First-principles data

reaction Ti(CH3CH(CH3)O)3(NH)* → Ti(CH3CH(CH3)O)3* + NH* on N/Ti-terminated TiN(100)
functional: r2SCAN+rVV10//rev-vdW-DF2
remark: this method puts whole depositions too far uphill
reaction energy E<sub>rxn</sub>, non-interacting separate adsorbates: 2.10 eV

the reaction HCOOH* → COOH* + H* on Rh(111) precovered with 6.0 CO per nm², 1.01 nm² cell
functional: r2SCAN+rVV10//rev-vdW-DF2
remark: not checked against measurements; the slab's lower magnetic state isn't used
reaction energy E<sub>rxn</sub>, non-interacting separate adsorbates: -0.52 eV

reaction TaF<sub>5</sub>* + AlH<sub>3</sub>* → AlH<sub>3</sub>F* + TaF<sub>4</sub>* on the Al-terminated Al<sub>3</sub>Ta(110) surface
functional: rev-vdW-DF2
remark: this method puts whole depositions too far uphill
reaction energy E<sub>rxn</sub>, non-interacting separate adsorbates: -0.15 eV

Si(CH<sub>3</sub>)<sub>2</sub>(OH)(a) → Si(CH<sub>3</sub>)<sub>2</sub>(a) + OH(a) on the molybdenum (110) surface
functional: r2SCAN+rVV10//rev-vdW-DF2
remark: not checked against measurements
reaction energy E<sub>rxn</sub>, non-interacting separate adsorbates: -0.22 eV

H-terminated Si<sub>0.75</sub>Ge<sub>0.25</sub>(001)-(2×1) at the in-plane lattice parameter of Si (−1.0% strain), reaction H* + H* → H2(g) (recombinative desorption) at the two atoms of one dimer (Ge-H and Ge-H), lateral cell area of 2.36 nm²
functional: ωB97M-V//r2SCAN+rVV10 with a CCSD(T) cluster correction
remark: not checked against measurements; one random arrangement of the alloy
reaction energy with products at infinite separation: 1.56 eV
reaction energy to the adsorbed products, before desorption: 1.51 eV
desorption energy of the gaseous product: 0.05 eV

the reaction Cu(CH3C(O)CHC(CH2)O)(acac)* → Cu(acac)* + CH3C(O)CHC(CH2)O* on Al-terminated θ-CuAl2(001), acac: acetylacetonate
functional: RPBE//rev-vdW-DF2
remark: this method puts whole depositions too far uphill; the surface itself rearranges; a bond is so stretched that an adsorbate may be little more than its pieces
reaction energy E<sub>rxn</sub>, non-interacting separate adsorbates: -0.90 eV

loss of one F atom from adsorbed CoF<sub>2</sub> to the Co/Si-terminated CoSi(100) surface, leaving CoF* and F*
functional: optB88-vdW//rev-vdW-DF2
remark: this method puts whole depositions too far uphill
reaction energy E<sub>rxn</sub>, non-interacting separate adsorbates: -0.53 eV

β-Si<sub>3</sub>N<sub>4</sub>(0001) passivated by 6.0 NH<sub>2</sub> and 6.0 NH per nm², etch step (*N)2(*NH)SiF + PF3(g) → (*N)2SiF2 + *NH(PF2) (PF3 breaking the Si-N back bond (to *NH)), A = 1.50 nm² per surface cell
functional: HSE06-D3(BJ)//r2SCAN+rVV10
remark: not checked against measurements
energy of the product relative to the separated reactants: 2.63 eV

the reaction CHNH* → CH* + NH* on Si-terminated IrSi(011) (axes b < a < c)
functional: RPBE//rev-vdW-DF2
remark: not checked against measurements
reaction energy E<sub>rxn</sub>, non-interacting separate adsorbates: 1.61 eV

OH-terminated α-cristobalite SiO<sub>2</sub>(101), 4.9 single SiOH/nm², reaction O-H* + Hf(NEtMe)4 → O-Hf(NEtMe)3* + HNEtMe (first ligand exchange), lateral cell area of 1.63 nm²
functional: HSE06-D3(BJ)//r2SCAN+rVV10
remark: not checked against measurements; other bonds change too
E<sub>rxn</sub> (separated products vs. separated reactants): -2.67 eV
reaction energy from separated reactants to adsorbed products, before desorption: -2.97 eV
desorption energy of the gaseous product: 0.30 eV

CH<sub>2</sub>NHCHC(ads) → CHNHCHC(ads) + H(ads) on the Ni(111) surface
functional: rev-vdW-DF2
remark: not checked against measurements
reaction energy E<sub>rxn</sub>, non-interacting separate adsorbates: -0.26 eV

bare Cu(111) slab, reaction Si(nPr)Cl3 → Si(nPr)Cl2* + Cl* (Si(nPr)Cl3 = trichloro(propyl)silane), slab cell with a surface area of 0.88 nm²
functional: RPBE//r2SCAN+rVV10
remark: not checked against measurements
energy change of reaction from isolated reactants to adsorbed products: 0.59 eV

the reaction CHC* → C2* + H* on W(110)
functional: optB88-vdW//rev-vdW-DF2
remark: not checked against measurements
reaction energy E<sub>rxn</sub>, non-interacting separate adsorbates: -0.13 eV

bare Pt(111) slab, reaction HfCl4 → HfCl3* + Cl* at a full inhibitor layer of aniline (bound by aniline → aniline*; 1.8 per nm²), slab cell with a surface area of 1.67 nm²
functional: rev-vdW-DF2//r2SCAN+rVV10
remark: not checked against measurements
energy change of reaction from isolated reactants to adsorbed products: -1.60 eV

the reaction Ir(C2H4)2(acac)* → Ir(CH3C(O)CC(CH3)O)(C2H4)2* + H* on Ir(111), acac: acetylacetonate
functional: optB88-vdW//rev-vdW-DF2
remark: this method puts whole depositions too far uphill
reaction energy E<sub>rxn</sub>, non-interacting separate adsorbates: -0.33 eV

a-TiO<sub>2</sub> (4.1 OH/nm²), reaction O-H* + MoCl5 → O-MoCl4* + HCl at a full inhibitor layer of butylphosphonic acid (bound by BuPO3H2 + OH* → PC4H10O3* + H2O; 3.4 per nm²), less one molecule per cell,, slab cell with a surface area of 1.46 nm²
functional: HSE06-D3(BJ)//r2SCAN+rVV10
remark: not checked against measurements; one patch of a glass that a learned potential made; the reference layer relaxed to a lower form
reaction energy including product desorption, relative to the separated reactants: 0.82 eV